First-principles data

According to r²SCAN, Ti5In2Sb (space group I4/mmm, #139) (remark: metallic, and in good metals electrons carry most of the heat) has a B/G of 1.76, a longitudinal wave speed c_L of 5.54 km s⁻¹, a transverse wave speed c_T of 3.15 km s⁻¹, an average sound velocity of 3.51 km s⁻¹, a characteristic Debye temperature Θ of 396 K and a lower limit of lattice thermal conductivity of 0.95 W m⁻¹ K⁻¹.
At the r2SCAN+rVV10 level, La2SnSe5 (space group Pbam, #55) (remark: metallic, and in good metals electrons carry most of the heat) shows a B/G of 2.13, a longitudinal wave speed c_L of 4.22 km s⁻¹, a transverse wave speed c_T of 2.27 km s⁻¹, an average sound velocity of 2.53 km s⁻¹, a characteristic Debye temperature Θ of 256 K and a lower limit of lattice thermal conductivity of 0.56 W m⁻¹ K⁻¹.
According to r²SCAN, Ba2Mg16Zn (space group R3m) (remark: metallic, and in good metals electrons carry most of the heat) has a B/G of 1.50, a longitudinal wave speed c_L of 5.04 km s⁻¹, a transverse wave speed c_T of 3.00 km s⁻¹, an average sound velocity of 3.32 km s⁻¹, a characteristic Debye temperature Θ of 333 K and a lower limit of lattice thermal conductivity of 0.70 W m⁻¹ K⁻¹.
According to r2SCAN+U, BaV4O9 (space group P2/c, #13) has a B/G of 1.70, a longitudinal wave speed c_L of 5.77 km s⁻¹, a transverse wave speed c_T of 3.31 km s⁻¹, an average sound velocity of 3.68 km s⁻¹, a characteristic Debye temperature Θ of 478 K and a lower limit of lattice thermal conductivity of 1.3 W m⁻¹ K⁻¹.
At the r²SCAN level, La4Ir (space group I4_1/amd, #141) (remark: metallic, and in good metals electrons carry most of the heat) shows a B/G of 2.21, a longitudinal wave speed c_L of 2.85 km s⁻¹, a transverse wave speed c_T of 1.52 km s⁻¹, an average sound velocity of 1.69 km s⁻¹, a characteristic Debye temperature Θ of 154 K and a lower limit of lattice thermal conductivity of 0.30 W m⁻¹ K⁻¹.
According to r2SCAN+U, Cu2NiAsO6 (space group C2/c, #15) has a B/G of 2.14, a longitudinal wave speed c_L of 6.14 km s⁻¹, a transverse wave speed c_T of 3.30 km s⁻¹, an average sound velocity of 3.68 km s⁻¹, a characteristic Debye temperature Θ of 510 K and a lower limit of lattice thermal conductivity of 1.5 W m⁻¹ K⁻¹.
According to r²SCAN, Nb2FeSi2 (space group C2/m) (remark: metallic, and in good metals electrons carry most of the heat) has a B/G of 1.63, a longitudinal wave speed c_L of 7.08 km s⁻¹, a transverse wave speed c_T of 4.11 km s⁻¹, an average sound velocity of 4.56 km s⁻¹, a characteristic Debye temperature Θ of 560 K and a lower limit of lattice thermal conductivity of 1.4 W m⁻¹ K⁻¹.
According to r2SCAN+rVV10, Mg10PtBi4 (space group I4/m, #87) has a B/G of 1.67, a longitudinal wave speed c_L of 3.79 km s⁻¹, a transverse wave speed c_T of 2.19 km s⁻¹, an average sound velocity of 2.43 km s⁻¹, a characteristic Debye temperature Θ of 243 K and a lower limit of lattice thermal conductivity of 0.51 W m⁻¹ K⁻¹.
According to r²SCAN, Rh5Ir2Zn (space group I4/mmm, #139) (remark: metallic, and in good metals electrons carry most of the heat) has a B/G of 1.95, a longitudinal wave speed c_L of 5.61 km s⁻¹, a transverse wave speed c_T of 3.09 km s⁻¹, an average sound velocity of 3.45 km s⁻¹, a characteristic Debye temperature Θ of 427 K and a lower limit of lattice thermal conductivity of 1.1 W m⁻¹ K⁻¹.
At the r²SCAN level, BaSr2ZnO4 (space group Cmcm, #63) shows a B/G of 1.89, a longitudinal wave speed c_L of 5.29 km s⁻¹, a transverse wave speed c_T of 2.95 km s⁻¹, an average sound velocity of 3.28 km s⁻¹, a characteristic Debye temperature Θ of 382 K and a lower limit of lattice thermal conductivity of 0.95 W m⁻¹ K⁻¹.
At the r²SCAN level, AgIrO4 (space group P-1, #2) shows a B/G of 2.52, a longitudinal wave speed c_L of 4.16 km s⁻¹, a transverse wave speed c_T of 2.12 km s⁻¹, an average sound velocity of 2.38 km s⁻¹, a characteristic Debye temperature Θ of 307 K and a lower limit of lattice thermal conductivity of 0.88 W m⁻¹ K⁻¹.
According to r²SCAN, Cs2CO3 (caesium carbonate) (space group P2_1/c, #14) has a B/G of 2.42, a longitudinal wave speed c_L of 2.86 km s⁻¹, a transverse wave speed c_T of 1.48 km s⁻¹, an average sound velocity of 1.65 km s⁻¹, a characteristic Debye temperature Θ of 178 K and a lower limit of lattice thermal conductivity of 0.42 W m⁻¹ K⁻¹.